Simulation summary

Within optB88-vdW, CSe2 in Cmce (remark: doubtful: it relaxed to a cell whose proportions differ from the given one's by over 8%) is found to have an E − E(P42/mnm) of -25.25 meV/atom.